Relaxed structures from a DFT study of SiH2I2 adsorbed on Ni/Si-terminated NiSi(111) precovered with 1.9 dmap per nm²

They can include metastable forms and reference structures, such as a clean host or a free molecule. Learned potentials proposed many of the starting structures, and made any amorphous part.

A slab (C15H38I2N3Ni56O3Si65), relaxed in rev-vdW-DF2 with the first 68 atoms held:
182
Lattice="12.7812 0 0 -2.3901 12.0786 0 0 0 27.5" pbc="T T F"
Si 12.391 1.375 6
Si 5.402 4.395 6
Si 11.195 7.415 6
Si 4.207 10.434 6
Ni 7.761 0.351 6.214
Ni 0.773 3.371 6.214
Ni 6.566 6.391 6.214
Ni -0.422 9.41 6.214
Si 2.795 2.331 6.349
Si 8.588 5.351 6.349
Si 1.6 8.37 6.349
Si 7.393 11.39 6.349
Si 8.068 2.721 6.425
Si 1.08 5.741 6.425
Si 6.873 8.76 6.425
Si -0.115 11.78 6.425
Ni 10.09 1.681 6.56
Ni 3.102 4.701 6.56
Ni 8.895 7.721 6.56
Ni 1.907 10.74 6.56
Si 5.46 0.657 6.774
Si 11.253 3.677 6.774
Si 4.265 6.697 6.774
Si 10.058 9.716 6.774
Ni 4.741 2.824 7.511
Ni 10.534 5.844 7.511
Ni 3.546 8.863 7.511
Ni 9.339 11.883 7.511
Ni 1.213 1.257 7.78
Ni 7.007 4.277 7.78
Ni 0.018 7.296 7.78
Ni 5.811 10.316 7.78
Si 7.483 0.404 8.517
Si 0.494 3.424 8.517
Si 6.288 6.443 8.517
Si -0.701 9.463 8.517
Ni 8.646 2.4 8.731
Ni 1.658 5.42 8.731
Ni 7.451 8.439 8.731
Ni 0.463 11.459 8.731
Si 10.668 1.36 8.866
Si 3.16 1.75 8.942
Si 3.68 4.379 8.866
Si 8.953 4.77 8.942
Si 9.473 7.399 8.866
Si 1.965 7.789 8.942
Si 2.485 10.419 8.866
Si 7.758 10.809 8.942
Ni 5.182 0.71 9.077
Ni 10.975 3.73 9.077
Ni 3.987 6.749 9.077
Ni 9.78 9.769 9.077
Si 6.345 2.706 9.291
Si -0.643 5.725 9.291
Si 5.15 8.745 9.291
Si -1.838 11.765 9.291
Ni -0.167 1.853 10.028
Ni 5.627 4.873 10.028
Ni -1.362 7.892 10.028
Ni 4.432 10.912 10.028
Ni 9.087 0.286 10.296
Ni 2.099 3.305 10.296
Ni 7.892 6.325 10.296
Ni 0.903 9.345 10.296
Si 8.368 2.453 11.033
Si 1.38 5.472 11.033
Si 7.173 8.492 11.033
Si 0.185 11.512 11.033
Ni 3.739 1.453 11.249
Ni 2.525 7.468 11.233
Ni 9.522 4.472 11.262
Ni 8.323 10.511 11.27
Si 5.786 0.389 11.414
Si 11.02 0.799 11.441
Si 11.525 3.386 11.427
Si 4.031 3.838 11.435
Si 4.563 6.423 11.422
Si 9.835 6.832 11.45
Si 10.351 9.434 11.403
Ni -0.949 5.733 11.529
Ni 4.852 8.766 11.549
Si 2.843 9.841 11.465
Ni 6.056 2.762 11.579
Ni -2.126 11.788 11.57
Si 1.45 1.709 11.753
Si 7.241 4.746 11.754
Si 6.016 10.786 11.764
Si 0.24 7.753 11.858
Ni 7.699 0.932 12.615
Ni -0.455 9.94 12.583
Ni 0.632 3.898 12.687
Ni 2.963 5.4 12.843
Ni 6.417 6.933 12.756
Ni 1.773 11.442 12.802
Ni 9.958 2.327 12.888
Ni 8.734 8.356 12.853
Ni 11.515 0.365 13.634
Si 3.387 1.384 13.628
Ni 4.471 3.449 13.632
Si 2.286 7.484 13.614
Si 7.936 10.404 13.619
Si 9.163 4.352 13.655
Ni 10.325 6.43 13.656
Ni 3.38 9.569 13.687
Si -0.362 5.593 13.792
Si 5.414 8.625 13.833
Ni 1.08 1.537 13.916
Si 6.39 2.372 13.935
Ni 6.826 4.607 13.915
Si 10.703 8.848 13.902
Ni 5.635 10.825 13.958
Si -1.717 11.37 13.954
Si 3.672 11.952 14.024
Si 11.877 2.658 14.072
Si 2.287 3.65 14.241
Si 4.796 5.702 14.171
Ni -0.061 7.793 14.167
Si 9.359 0.585 14.273
Si 8.126 6.555 14.256
Si 1.2 9.817 14.281
O 11.778 3.161 15.675
O 1.86 4.028 15.789
O 4.616 6.054 15.823
H 0.018 7.534 15.783
H 8.195 9.078 15.948
H 9.778 3.356 16.088
H 6.369 5.039 16.219
H 6.104 7.935 16.202
N 9.288 0.796 16.344
H 1.742 1.568 16.274
H 7.974 2.479 16.338
N 7.998 6.999 16.254
H 9.739 8.217 16.285
Si 0.344 9.01 16.353
H 7.182 0.89 16.505
H 11.384 0.907 16.527
C 8.675 8.293 16.544
H 6.025 10.94 16.516
C 10.698 2.96 16.57
H 9.768 5.929 16.645
H -0.707 10.039 16.627
H 3.651 0.085 16.683
C 5.747 5.847 16.674
H 7.815 10.996 16.662
C 8.053 1.489 16.804
H 8.267 4.967 16.83
C 6.592 7.124 16.767
C 10.511 1.467 16.899
H 3.506 3.447 16.881
C 6.879 11.501 16.926
H 4.473 1.638 17.002
C 2.409 3.509 17.001
C 8.733 5.944 17.005
C 1.871 2.093 17.263
C 3.91 0.822 17.48
H 11.299 4.767 17.626
H 8.602 8.505 17.622
I 2.577 9.019 17.557
H 0.865 2.168 17.705
C 10.99 3.737 17.847
H 6.677 7.452 17.819
H 8.075 1.584 17.903
H 2.458 5.474 17.905
H 10.456 1.335 17.994
H 4.78 4.438 18.019
H 6.794 11.579 18.022
C 2.049 4.477 18.113
C 5.305 5.398 18.058
H 8.731 6.191 18.078
H 4.565 0.317 18.205
N 2.728 1.339 18.156
H 0.957 4.576 18.184
H -0.824 11.612 18.171
H 11.806 3.258 18.409
H 10.102 3.76 18.498
H 4.638 6.147 18.511
I -0.88 7.666 18.579
H 6.188 5.282 18.707
C 2.01 0.285 18.861
H 2.44 4.113 19.075
H 1.201 0.727 19.462
H 0.304 11.83 19.536

A slab (C15H38I2N3Ni56O3Si65), relaxed in rev-vdW-DF2 with the first 68 atoms held:
182
Lattice="12.7812 0 0 -2.3901 12.0786 0 0 0 27.5" pbc="T T F"
Si 12.391 1.375 6
Si 5.402 4.395 6
Si 11.195 7.415 6
Si 4.207 10.434 6
Ni 7.761 0.351 6.214
Ni 0.773 3.371 6.214
Ni 6.566 6.391 6.214
Ni -0.422 9.41 6.214
Si 2.795 2.331 6.349
Si 8.588 5.351 6.349
Si 1.6 8.37 6.349
Si 7.393 11.39 6.349
Si 8.068 2.721 6.425
Si 1.08 5.741 6.425
Si 6.873 8.76 6.425
Si -0.115 11.78 6.425
Ni 10.09 1.681 6.56
Ni 3.102 4.701 6.56
Ni 8.895 7.721 6.56
Ni 1.907 10.74 6.56
Si 5.46 0.657 6.774
Si 11.253 3.677 6.774
Si 4.265 6.697 6.774
Si 10.058 9.716 6.774
Ni 4.741 2.824 7.511
Ni 10.534 5.844 7.511
Ni 3.546 8.863 7.511
Ni 9.339 11.883 7.511
Ni 1.213 1.257 7.78
Ni 7.007 4.277 7.78
Ni 0.018 7.296 7.78
Ni 5.811 10.316 7.78
Si 7.483 0.404 8.517
Si 0.494 3.424 8.517
Si 6.288 6.443 8.517
Si -0.701 9.463 8.517
Ni 8.646 2.4 8.731
Ni 1.658 5.42 8.731
Ni 7.451 8.439 8.731
Ni 0.463 11.459 8.731
Si 10.668 1.36 8.866
Si 3.16 1.75 8.942
Si 3.68 4.379 8.866
Si 8.953 4.77 8.942
Si 9.473 7.399 8.866
Si 1.965 7.789 8.942
Si 2.485 10.419 8.866
Si 7.758 10.809 8.942
Ni 5.182 0.71 9.077
Ni 10.975 3.73 9.077
Ni 3.987 6.749 9.077
Ni 9.78 9.769 9.077
Si 6.345 2.706 9.291
Si -0.643 5.725 9.291
Si 5.15 8.745 9.291
Si -1.838 11.765 9.291
Ni -0.167 1.853 10.028
Ni 5.627 4.873 10.028
Ni -1.362 7.892 10.028
Ni 4.432 10.912 10.028
Ni 9.087 0.286 10.296
Ni 2.099 3.305 10.296
Ni 7.892 6.325 10.296
Ni 0.903 9.345 10.296
Si 8.368 2.453 11.033
Si 1.38 5.472 11.033
Si 7.173 8.492 11.033
Si 0.185 11.512 11.033
Ni 3.731 1.45 11.243
Ni 9.522 4.467 11.249
Ni 8.337 10.477 11.195
Ni 2.539 7.492 11.259
Si 5.752 0.393 11.414
Si 11.534 3.381 11.428
Si 4.573 6.418 11.421
Si 9.833 6.835 11.444
Si 10.366 9.436 11.424
Si 2.84 9.87 11.427
Si 11.016 0.775 11.487
Si 4.035 3.818 11.484
Ni -0.941 5.739 11.542
Ni -2.132 11.79 11.546
Ni 6.046 2.747 11.563
Ni 4.872 8.79 11.572
Si 1.444 1.712 11.747
Si 7.231 4.738 11.767
Si 0.241 7.755 11.758
Si 6.053 10.794 11.777
Ni 6.532 6.949 12.591
Ni 7.623 0.896 12.702
Ni 0.626 3.944 12.717
Ni -0.561 10 12.762
Ni 9.933 2.312 12.877
Ni 2.951 5.372 12.87
Ni 8.77 8.37 12.867
Ni 1.786 11.42 12.86
Si 3.397 1.395 13.617
Si 9.195 4.367 13.619
Ni 10.377 6.469 13.649
Si 2.178 7.418 13.629
Ni 3.351 9.472 13.606
Si 8.019 10.437 13.559
Ni 11.531 0.438 13.707
Ni 4.549 3.489 13.728
Si -0.341 5.626 13.827
Ni 1.059 1.742 13.921
Si 6.609 2.545 13.88
Ni -0.112 7.801 13.948
Si 5.289 8.405 13.932
Si -1.588 11.656 13.858
Ni 6.865 4.748 13.964
Si 4.916 5.897 13.973
Ni 5.679 10.648 13.953
Si 11.792 2.731 14.12
Si 10.639 8.784 14.082
Si 3.677 11.737 14.139
Si 1.215 9.669 14.25
Si 9.316 0.493 14.319
Si 2.332 3.608 14.257
Si 8.209 6.589 14.253
O 5.686 0.083 15.746
O 11.551 3.27 15.723
O 10.43 9.375 15.679
H 8.372 9.243 15.795
H 2.538 6 16.197
H 3.286 9.323 16.202
H 0.923 12.027 16.236
N 2.151 3.921 16.334
H 0.288 2.048 16.403
H 0.347 5.025 16.383
H 3.986 4.972 16.393
N 8.234 6.757 16.391
C 9.264 9.105 16.445
N 1.283 9.951 16.354
H -0.54 11.006 16.435
H 7.744 4.705 16.505
H 9.495 5.051 16.512
H 6.141 6.512 16.496
H 3.806 2.638 16.629
H 10.265 7.201 16.622
H 6.688 8.209 16.561
H -0.372 8.645 16.575
H 2.217 1.834 16.704
C -0.251 2.969 16.711
C 2.945 5.12 16.714
H 1.234 7.861 16.705
H 5.37 10.521 16.665
C 0.504 11.151 16.745
C 2.703 10.004 16.847
C 0.757 4.126 16.873
C 8.517 5.385 16.888
C 6.909 7.188 16.901
C 9.306 7.645 16.932
C 3.386 11.375 16.924
C 2.771 2.737 16.985
C 0.648 8.752 16.965
H 9.182 11.135 17.156
H 7.744 0.045 17.427
C 4.829 11.16 17.383
C 9.195 10.119 17.578
H 2.867 11.974 17.698
H 2.906 5.257 17.809
H 0.544 11.285 17.842
H 11.055 1.896 17.86
H 0.889 4.35 17.948
H 2.707 9.597 17.876
C 11.794 2.695 18.018
H 8.514 5.393 17.992
H 6.906 7.146 18.005
H 9.237 7.595 18.036
H 2.748 2.876 18.079
H 0.625 8.878 18.062
H 8.281 9.975 18.175
H 10.068 10.02 18.244
H 11.258 3.598 18.355
H 4.855 10.692 18.381
I 6.392 2.835 18.536
H -0.287 2.387 18.811
H 4.025 0.993 19.773
Si 4.891 2.076 20.319
I 3.389 3.861 21.148
H 5.687 1.582 21.474

A slab (C15H38I2N3Ni56O3Si65), relaxed in rev-vdW-DF2 with the first 68 atoms held:
182
Lattice="12.7812 0 0 -2.3901 12.0786 0 0 0 27.5" pbc="T T F"
Si 12.391 1.375 6
Si 5.402 4.395 6
Si 11.195 7.415 6
Si 4.207 10.434 6
Ni 7.761 0.351 6.214
Ni 0.773 3.371 6.214
Ni 6.566 6.391 6.214
Ni -0.422 9.41 6.214
Si 2.795 2.331 6.349
Si 8.588 5.351 6.349
Si 1.6 8.37 6.349
Si 7.393 11.39 6.349
Si 8.068 2.721 6.425
Si 1.08 5.741 6.425
Si 6.873 8.76 6.425
Si -0.115 11.78 6.425
Ni 10.09 1.681 6.56
Ni 3.102 4.701 6.56
Ni 8.895 7.721 6.56
Ni 1.907 10.74 6.56
Si 5.46 0.657 6.774
Si 11.253 3.677 6.774
Si 4.265 6.697 6.774
Si 10.058 9.716 6.774
Ni 4.741 2.824 7.511
Ni 10.534 5.844 7.511
Ni 3.546 8.863 7.511
Ni 9.339 11.883 7.511
Ni 1.213 1.257 7.78
Ni 7.007 4.277 7.78
Ni 0.018 7.296 7.78
Ni 5.811 10.316 7.78
Si 7.483 0.404 8.517
Si 0.494 3.424 8.517
Si 6.288 6.443 8.517
Si -0.701 9.463 8.517
Ni 8.646 2.4 8.731
Ni 1.658 5.42 8.731
Ni 7.451 8.439 8.731
Ni 0.463 11.459 8.731
Si 10.668 1.36 8.866
Si 3.16 1.75 8.942
Si 3.68 4.379 8.866
Si 8.953 4.77 8.942
Si 9.473 7.399 8.866
Si 1.965 7.789 8.942
Si 2.485 10.419 8.866
Si 7.758 10.809 8.942
Ni 5.182 0.71 9.077
Ni 10.975 3.73 9.077
Ni 3.987 6.749 9.077
Ni 9.78 9.769 9.077
Si 6.345 2.706 9.291
Si -0.643 5.725 9.291
Si 5.15 8.745 9.291
Si -1.838 11.765 9.291
Ni -0.167 1.853 10.028
Ni 5.627 4.873 10.028
Ni -1.362 7.892 10.028
Ni 4.432 10.912 10.028
Ni 9.087 0.286 10.296
Ni 2.099 3.305 10.296
Ni 7.892 6.325 10.296
Ni 0.903 9.345 10.296
Si 8.368 2.453 11.033
Si 1.38 5.472 11.033
Si 7.173 8.492 11.033
Si 0.185 11.512 11.033
Ni 3.73 1.45 11.241
Ni 8.337 10.477 11.198
Ni 9.522 4.467 11.254
Ni 2.54 7.491 11.254
Si 5.752 0.392 11.413
Si 11.534 3.382 11.429
Si 4.575 6.419 11.421
Si 9.834 6.834 11.444
Si 10.365 9.435 11.426
Si 2.84 9.868 11.429
Si 11.016 0.776 11.484
Si 4.034 3.819 11.483
Ni -0.939 5.739 11.545
Ni -2.133 11.788 11.543
Ni 6.043 2.747 11.558
Ni 4.871 8.791 11.574
Si 1.443 1.711 11.746
Si 7.231 4.738 11.765
Si 0.242 7.755 11.757
Si 6.052 10.794 11.781
Ni 6.53 6.952 12.595
Ni 7.623 0.896 12.699
Ni 0.626 3.943 12.721
Ni -0.558 9.998 12.761
Ni 9.933 2.311 12.88
Ni 2.952 5.374 12.868
Ni 8.77 8.367 12.87
Ni 1.784 11.421 12.853
Si 3.397 1.397 13.614
Si 9.196 4.364 13.626
Si 2.185 7.426 13.622
Ni 3.352 9.482 13.614
Si 8.015 10.429 13.566
Ni 11.53 0.431 13.7
Ni 4.551 3.491 13.726
Ni 10.376 6.464 13.65
Si -0.342 5.623 13.834
Ni 1.065 1.741 13.922
Si 6.613 2.55 13.864
Ni -0.104 7.799 13.947
Si 5.285 8.409 13.936
Si -1.588 11.655 13.851
Ni 6.863 4.75 13.96
Si 4.914 5.899 13.975
Ni 5.675 10.652 13.961
Si 11.792 2.723 14.122
Si 10.646 8.779 14.078
Si 3.674 11.748 14.136
Si 9.318 0.487 14.313
Si 2.336 3.611 14.26
Si 8.207 6.583 14.256
Si 1.216 9.678 14.254
O 5.649 0.147 15.718
O 11.568 3.218 15.741
O 10.451 9.354 15.683
H 8.397 9.235 15.807
H 2.42 6.053 16.105
H 3.296 9.42 16.244
H 0.817 12.04 16.198
H 0.377 2.034 16.329
N 2.158 3.965 16.336
N 1.267 9.983 16.344
H 0.313 4.992 16.397
H 3.924 5.13 16.39
N 8.21 6.753 16.379
H -0.598 10.96 16.416
H 9.379 4.983 16.537
H 6.111 6.588 16.517
H 6.716 8.267 16.493
H -0.332 8.603 16.547
C 9.29 9.075 16.451
H 3.885 2.777 16.636
H 7.609 4.724 16.554
H 10.259 7.142 16.569
C -0.199 2.913 16.695
C 2.867 5.224 16.672
H 1.306 7.898 16.733
C 0.439 11.154 16.721
H 2.338 1.906 16.816
H 5.34 10.709 16.776
C 0.758 4.105 16.879
C 8.421 5.375 16.909
C 6.908 7.256 16.877
C 9.318 7.604 16.91
C 2.677 10.093 16.864
C 3.313 11.487 16.928
C 2.859 2.848 17.026
C 0.672 8.764 16.96
H 9.228 11.089 17.205
H 7.613 0.249 17.496
C 4.742 11.34 17.454
C 9.234 10.065 17.605
H 5.132 0.017 17.657
H 11.191 1.712 17.821
H 2.779 5.406 17.757
H 0.476 11.302 17.816
H 2.667 9.707 17.9
C 11.89 2.541 18
H 0.879 4.326 17.956
H 8.425 5.412 18.012
H 6.922 7.266 17.982
H 9.273 7.537 18.014
H 2.874 3.043 18.112
H 0.617 8.906 18.054
H 8.321 9.915 18.204
H 4.229 7.477 18.253
H 10.109 9.944 18.266
H 11.318 3.399 18.389
H 4.745 10.898 18.464
H -0.158 2.235 18.763
Si 4.298 7.149 19.705
I 5.397 4.945 19.966
H 5.105 8.165 20.436
I 1.989 7.192 20.601

A slab (C15H38I2N3Ni56O3Si65), relaxed in rev-vdW-DF2 with the first 68 atoms held:
182
Lattice="12.7812 0 0 -2.3901 12.0786 0 0 0 27.5" pbc="T T F"
Si 12.391 1.375 6
Si 5.402 4.395 6
Si 11.195 7.415 6
Si 4.207 10.434 6
Ni 7.761 0.351 6.214
Ni 0.773 3.371 6.214
Ni 6.566 6.391 6.214
Ni -0.422 9.41 6.214
Si 2.795 2.331 6.349
Si 8.588 5.351 6.349
Si 1.6 8.37 6.349
Si 7.393 11.39 6.349
Si 8.068 2.721 6.425
Si 1.08 5.741 6.425
Si 6.873 8.76 6.425
Si -0.115 11.78 6.425
Ni 10.09 1.681 6.56
Ni 3.102 4.701 6.56
Ni 8.895 7.721 6.56
Ni 1.907 10.74 6.56
Si 5.46 0.657 6.774
Si 11.253 3.677 6.774
Si 4.265 6.697 6.774
Si 10.058 9.716 6.774
Ni 4.741 2.824 7.511
Ni 10.534 5.844 7.511
Ni 3.546 8.863 7.511
Ni 9.339 11.883 7.511
Ni 1.213 1.257 7.78
Ni 7.007 4.277 7.78
Ni 0.018 7.296 7.78
Ni 5.811 10.316 7.78
Si 7.483 0.404 8.517
Si 0.494 3.424 8.517
Si 6.288 6.443 8.517
Si -0.701 9.463 8.517
Ni 8.646 2.4 8.731
Ni 1.658 5.42 8.731
Ni 7.451 8.439 8.731
Ni 0.463 11.459 8.731
Si 10.668 1.36 8.866
Si 3.16 1.75 8.942
Si 3.68 4.379 8.866
Si 8.953 4.77 8.942
Si 9.473 7.399 8.866
Si 1.965 7.789 8.942
Si 2.485 10.419 8.866
Si 7.758 10.809 8.942
Ni 5.182 0.71 9.077
Ni 10.975 3.73 9.077
Ni 3.987 6.749 9.077
Ni 9.78 9.769 9.077
Si 6.345 2.706 9.291
Si -0.643 5.725 9.291
Si 5.15 8.745 9.291
Si -1.838 11.765 9.291
Ni -0.167 1.853 10.028
Ni 5.627 4.873 10.028
Ni -1.362 7.892 10.028
Ni 4.432 10.912 10.028
Ni 9.087 0.286 10.296
Ni 2.099 3.305 10.296
Ni 7.892 6.325 10.296
Ni 0.903 9.345 10.296
Si 8.368 2.453 11.033
Si 1.38 5.472 11.033
Si 7.173 8.492 11.033
Si 0.185 11.512 11.033
Ni 2.544 7.457 11.195
Ni 8.329 10.508 11.245
Ni 3.729 1.448 11.252
Ni 9.528 4.473 11.256
Si 5.74 0.362 11.428
Si 11.561 3.398 11.421
Si 4.041 3.815 11.443
Si 4.573 6.416 11.424
Si 9.827 6.851 11.428
Si 10.351 9.452 11.414
Si 11.022 0.798 11.485
Ni 6.048 2.72 11.543
Ni 4.856 8.769 11.545
Si 2.833 9.834 11.486
Ni -0.923 5.771 11.571
Ni -2.138 11.806 11.563
Si 6.042 10.771 11.749
Si 1.438 1.718 11.766
Si 7.23 4.735 11.756
Si 0.259 7.774 11.776
Ni 0.738 3.929 12.59
Ni 7.613 0.924 12.717
Ni -0.56 9.954 12.702
Ni 6.428 6.98 12.759
Ni 9.94 2.353 12.868
Ni 2.976 5.349 12.866
Ni 8.775 8.403 12.863
Ni 1.75 11.37 12.878
Si 3.401 1.346 13.624
Ni 4.581 3.447 13.65
Si 9.166 4.4 13.622
Ni 10.337 6.455 13.606
Si 2.225 7.414 13.561
Si 7.999 10.456 13.622
Ni 11.536 0.472 13.733
Ni 3.349 9.493 13.703
Si 6.642 2.601 13.832
Ni 6.877 4.777 13.944
Si -0.508 5.384 13.927
Si 5.404 8.637 13.856
Ni 5.663 10.802 13.926
Si -1.579 11.601 13.878
Ni 1.071 1.727 13.961
Si 11.904 2.877 13.976
Ni -0.114 7.626 13.952
Si 4.848 5.763 14.077
Si 10.667 8.72 14.144
Si 3.61 11.784 14.121
Si 8.199 6.649 14.248
Si 9.319 0.592 14.258
Si 2.411 3.57 14.253
Si 1.134 9.55 14.318
O 5.763 0.222 15.732
O 4.647 6.355 15.675
H 2.591 6.238 15.8
O 10.302 9.131 15.761
H 9.419 3.035 16.137
H 10.259 6.278 16.184
H 7.936 9.016 16.233
N 9.125 0.95 16.354
H 7.291 1.995 16.405
H 10.909 2.085 16.384
N 2.423 3.751 16.372
C 3.484 6.083 16.445
N 8.265 6.933 16.351
H 6.459 8.016 16.433
H 4.934 11.107 16.369
H 1.865 1.712 16.531
H 3.628 2.003 16.506
H 0.325 3.552 16.493
H 0.906 5.237 16.512
H 4.463 4.161 16.589
H 6.588 5.656 16.58
H -0.428 7.432 16.645
H 8.445 11.82 16.65
C 9.859 2.194 16.691
H 8.181 4.844 16.703
C 7.505 8.146 16.743
C 4.365 12 16.707
C 9.688 6.961 16.838
H 6.89 10.96 16.8
C 7.727 1.105 16.889
C 2.665 2.376 16.887
C 1.108 4.222 16.877
C 3.514 4.617 16.913
C 10.388 8.322 16.926
C 7.612 5.745 16.965
C 7.416 11.895 17.029
H 3.422 8.103 17.183
C -0.95 8.079 17.37
H -0.396 9.028 17.404
C 3.429 7.082 17.591
H 9.881 8.914 17.713
H 9.8 2.376 17.779
H 7.549 8.279 17.839
H 2.932 10.846 17.828
H 9.692 6.546 17.863
H 7.845 1.325 17.968
H 2.681 2.404 17.991
H 1.114 4.213 17.982
H 3.453 4.554 18.017
C 3.642 11.665 18.007
H 7.597 5.872 18.063
H 7.422 12.067 18.121
H 2.516 6.936 18.191
H 4.303 6.966 18.252
H 5.466 0.461 18.368
H -0.92 7.612 18.369
I -1.641 11.617 18.591
H 4.354 11.359 18.79
H 12.131 2.444 18.946
Si -0.072 1.447 19.887
H 11.683 0.979 20.857
I 1.702 2.597 21.16

A slab (C15H38I2N3Ni56O3Si65), relaxed in rev-vdW-DF2 with the first 68 atoms held:
182
Lattice="12.7812 0 0 -2.3901 12.0786 0 0 0 27.5" pbc="T T F"
Si 12.391 1.375 6
Si 5.402 4.395 6
Si 11.195 7.415 6
Si 4.207 10.434 6
Ni 7.761 0.351 6.214
Ni 0.773 3.371 6.214
Ni 6.566 6.391 6.214
Ni -0.422 9.41 6.214
Si 2.795 2.331 6.349
Si 8.588 5.351 6.349
Si 1.6 8.37 6.349
Si 7.393 11.39 6.349
Si 8.068 2.721 6.425
Si 1.08 5.741 6.425
Si 6.873 8.76 6.425
Si -0.115 11.78 6.425
Ni 10.09 1.681 6.56
Ni 3.102 4.701 6.56
Ni 8.895 7.721 6.56
Ni 1.907 10.74 6.56
Si 5.46 0.657 6.774
Si 11.253 3.677 6.774
Si 4.265 6.697 6.774
Si 10.058 9.716 6.774
Ni 4.741 2.824 7.511
Ni 10.534 5.844 7.511
Ni 3.546 8.863 7.511
Ni 9.339 11.883 7.511
Ni 1.213 1.257 7.78
Ni 7.007 4.277 7.78
Ni 0.018 7.296 7.78
Ni 5.811 10.316 7.78
Si 7.483 0.404 8.517
Si 0.494 3.424 8.517
Si 6.288 6.443 8.517
Si -0.701 9.463 8.517
Ni 8.646 2.4 8.731
Ni 1.658 5.42 8.731
Ni 7.451 8.439 8.731
Ni 0.463 11.459 8.731
Si 10.668 1.36 8.866
Si 3.16 1.75 8.942
Si 3.68 4.379 8.866
Si 8.953 4.77 8.942
Si 9.473 7.399 8.866
Si 1.965 7.789 8.942
Si 2.485 10.419 8.866
Si 7.758 10.809 8.942
Ni 5.182 0.71 9.077
Ni 10.975 3.73 9.077
Ni 3.987 6.749 9.077
Ni 9.78 9.769 9.077
Si 6.345 2.706 9.291
Si -0.643 5.725 9.291
Si 5.15 8.745 9.291
Si -1.838 11.765 9.291
Ni -0.167 1.853 10.028
Ni 5.627 4.873 10.028
Ni -1.362 7.892 10.028
Ni 4.432 10.912 10.028
Ni 9.087 0.286 10.296
Ni 2.099 3.305 10.296
Ni 7.892 6.325 10.296
Ni 0.903 9.345 10.296
Si 8.368 2.453 11.033
Si 1.38 5.472 11.033
Si 7.173 8.492 11.033
Si 0.185 11.512 11.033
Ni 3.728 1.451 11.248
Ni 8.337 10.477 11.192
Ni 9.521 4.468 11.253
Ni 2.542 7.493 11.255
Si 5.752 0.395 11.414
Si 11.534 3.384 11.424
Si 4.577 6.422 11.417
Si 9.834 6.833 11.447
Si 10.365 9.434 11.422
Si 2.837 9.874 11.429
Si 11.016 0.777 11.482
Si 4.037 3.818 11.479
Ni -0.938 5.743 11.548
Ni -2.134 11.784 11.539
Ni 6.049 2.748 11.567
Ni 4.87 8.793 11.572
Si 1.439 1.711 11.75
Si 7.235 4.738 11.772
Si 0.243 7.755 11.754
Si 6.052 10.795 11.774
Ni 6.536 6.949 12.588
Ni 7.624 0.895 12.703
Ni 0.618 3.948 12.727
Ni -0.558 10 12.755
Ni 9.932 2.311 12.877
Ni 2.957 5.377 12.859
Ni 8.769 8.37 12.863
Ni 1.786 11.425 12.868
Si 3.403 1.402 13.626
Si 9.206 4.372 13.632
Si 2.17 7.419 13.616
Ni 3.345 9.473 13.607
Si 8.015 10.433 13.553
Ni 11.537 0.431 13.691
Ni 4.555 3.495 13.725
Ni 10.369 6.473 13.661
Si -0.361 5.615 13.847
Si -1.57 11.67 13.841
Ni 1.064 1.756 13.925
Si 6.606 2.54 13.885
Ni -0.116 7.792 13.94
Si 5.284 8.403 13.92
Ni 5.676 10.645 13.947
Ni 6.875 4.748 13.974
Si 4.923 5.895 13.969
Si 11.774 2.729 14.13
Si 10.642 8.788 14.072
Si 2.343 3.625 14.245
Si 1.204 9.666 14.247
Si 3.677 11.738 14.151
Si 9.321 0.486 14.312
Si 8.201 6.602 14.261
O 10.436 9.407 15.66
O 5.711 0.042 15.779
O 11.565 3.156 15.776
H 8.378 9.312 15.771
H 2.406 6.082 16.09
H 0.471 2.048 16.203
H 3.236 9.254 16.179
H 0.965 12.036 16.227
N 2.171 3.993 16.317
H 0.299 4.964 16.321
N 1.257 9.948 16.349
H 3.921 5.179 16.361
N 8.189 6.839 16.382
C 9.265 9.163 16.426
H -0.529 11.062 16.434
H 7.638 4.805 16.538
H 6.086 6.665 16.472
H 6.688 8.343 16.471
H 3.89 2.805 16.588
H 9.395 5.1 16.606
H 10.229 7.24 16.627
H -0.447 8.711 16.582
H 5.338 10.341 16.606
C -0.134 2.871 16.654
C 2.865 5.26 16.655
H 1.126 7.861 16.696
C 0.52 11.175 16.74
H 2.357 1.934 16.791
C 0.765 4.107 16.836
C 2.68 9.947 16.835
C 8.414 5.476 16.933
C 6.872 7.331 16.856
C 9.278 7.708 16.924
C 3.411 11.29 16.93
C 2.873 2.877 17.001
H 6.219 3.21 16.983
C 0.579 8.774 16.963
H 9.206 11.2 17.109
C 4.854 11 17.345
H 5.433 11.932 17.38
C 9.205 10.191 17.547
H 2.795 5.441 17.741
H 2.932 11.88 17.735
H 11.421 1.523 17.806
H 0.569 11.31 17.837
H 0.857 4.359 17.91
H 2.677 9.527 17.858
C 12.087 2.38 17.981
H 8.37 5.519 18.035
H 6.854 7.336 17.96
H 9.197 7.669 18.028
H 2.897 3.067 18.088
H 0.573 8.901 18.06
H 8.284 10.067 18.139
H 10.073 10.091 18.22
H 4.884 10.526 18.34
Si 6.204 2.872 18.438
H 11.505 3.176 18.472
H 0.121 2.071 18.656
H 5.285 1.746 18.753
I 8.453 2.28 19.212
I 5.376 4.799 19.759
